First-principles data

Compound; Symmetry; System; Theory; Remark; Result
ordered Mg0.75Cd0.25Te; #215; Al_Mg center, chemically ordered alloy; DFT-HSE06; "a further charge may be stable; this method missed its lab check"; "highest thermodynamically stable charge state 1 e; lowest charge state that is stable -1 e"
ordered Mg0.25Zn0.75Se; #215; Na_i center, chemically ordered alloy; DD-RSH-CAM; "a lower state may be missing; this method missed its lab check"; "highest thermodynamically stable charge state 1 e; lowest charge state that is stable 0.00 e"
ordered Mg0.5Zn0.5Se; #115; Mo_i center, chemically ordered alloy; DD-RSH-CAM; "a lower state may be missing; this method missed its lab check"; "highest thermodynamically stable charge state 3 e; lowest charge state that is stable -1 e"
rock-salt PbSe; Fm-3m; interstitial Cr; r2SCAN+rVV10 with HSE06 band edges; "a lower state may be missing; a charge may not be stable; a further charge may be stable; this method missed its lab check"; highest thermodynamically stable charge state 2 e